DFT results

e + NbCl$_5$ → Cl + NbCl$_4$+ + 2e (dissociative ionization, gas phase) by r²SCAN-D4//ωB97X-D3(BJ) (remark: not checked against measurements) → minimum energy thermochemically required for the reaction at 0 K 10.71 eV
underdense amorphous InGaZnO$_4$ of density 5.53 g/cm³, O atom (bonded to 2 In, 1 Ga and 1 Zn; 3.26 Å from the defect) at interstitial H (charge -1; as a hydroxyl; nearest metals Ga at 2.4 Å, In at 2.8 Å, In at 2.8 Å, Ga at 2.9 Å and Zn at 2.9 Å) by r²SCAN (remark: such values missed their lab check; a learned potential made the glass; it may ionize in a larger cell; metals trap two of the electrons, and in HSE06 such forms are almost never as stable as charge +1; includes a lasting rearrangement of the glass) → C_Q(¹⁷O) -2.04 MHz, quadrupole asymmetry parameter η 0.82
hexafluoroacetylacetone (enol) adsorbed on Si0.5Ge0.5(100)-(2×1), with one Cl on each dimer atom, associative (non-dissociative) adsorption at 0.82 nm⁻² by ωB97M-V//r²SCAN+rVV10 (remark: not checked against measurements; one random arrangement of the alloy) → ΔE$_{ads}$ (negative means binding) -0.44 eV
B* on Al-terminated RuAl(100) (* = surface-bound atom) by RPBE//rev-vdW-DF2 (remark: the same calculation in rev-vdW-DF2 missed its lab check) → formation energy (reference species: BH$_3$(g), H$_2$(g)) 0.72 eV
tetragonal (P42/nmc) Hf$_{0.5}$Zr$_{0.5}$O$_2$:Ba with Ba at a cation-site fraction of 6.25% and compensating V_O at an O-site fraction of 3.12%, in-plane lattice fixed to the polar phase's (111) plane at +2% biaxial strain, most stable orientation of this phase, one Hf$_{15}$Zr$_{15}$Ba$_2$O$_{62}$ special quasirandom structure by LDA (remark: the same calculation in r2SCAN+rVV10 missed its lab check; the tetragonal cell is distorted, and is tetragonal only on average) → ε$_r$^S (static, mean) 33.2, static permittivity normal to the film at fixed strain, with its fourfold axis at about 55° to the film's normal 26.9, lowest eigenvalue of the clamped static dielectric tensor 25.9, middle principal static relative permittivity at fixed strain 28.6, largest principal static dielectric constant at fixed strain 45.2
MoO$_2$I(ads) on Mo$_5$Si$_3$(110) with Si termination by detailed balance with unit sticking on RPBE//rev-vdW-DF2 (remark: the same calculation in rev-vdW-DF2 missed its lab check on binding energies) → log₁₀ of the desorption rate coefficient in s⁻¹ at 200 °C -9.6, log₁₀ of the desorption rate coefficient in s⁻¹ at 300 °C -4.5, log₁₀ of the desorption rate coefficient in s⁻¹ at 400 °C -1.0
gas-phase reaction WEt6 + H2O → WEt5(OH) + C2H6 by ωB97M(2)//PBE0-D3(BJ) (remark: not checked against measurements; the barrier from the reactants' complex may be much higher) → ΔH‡ (298 K), one step, relative to separated reactants 61.2 kJ/mol
4H-silicon carbide, Ir in an interstitial position, spin-polarized, total moment 0 μB at charge state +1 and 1 μB at charge state 0 by HSE06 (remark: such values missed their lab check) → E(q = +1, R$_{eq}$ of q = 0) − E(q = +1, R$_{eq}$ of q = +1) 0.76 eV, S (q = +1, from the q = 0 geometry) 27, effective vibrational energy ħΩ of the charge +1 state along the +1/0 configuration coordinate 26 meV, E(q = 0, R$_{eq}$ of q = +1) − E(q = 0, R$_{eq}$ of q = 0) 0.54 eV, S (q = 0, from the q = +1 geometry) 18, effective vibrational energy ħΩ of the charge 0 state along the +1/0 configuration coordinate 26 meV